At the r2SCAN+rVV10 level, In2Nb3S6 (R32) shows an imaginary dielectric function ε2 (interband only) at 0.5 eV of 4.0, an imaginary dielectric function ε2 (interband only) at 0.75 eV of 5.2, an imaginary dielectric function ε2 (interband only) at 1 eV of 3.1, an imaginary dielectric function ε2 (interband only) at 1.25 eV of 1.3, an imaginary dielectric function ε2 (interband only) at 1.5 eV of 3.9 and an imaginary dielectric function ε2 (interband only) at 2 eV of 9.2.
According to r2SCAN, orthorhombic BaCaBiSbO6 (No. 16) has a first-neighbor distance r(Sb–O) of 1.98 Å, a first-neighbor distance r(Bi–O) of 2.20 Å, a first-neighbor distance r(Ca–O) of 2.33 Å and a first-neighbor distance r(Ba–O) of 2.67 Å.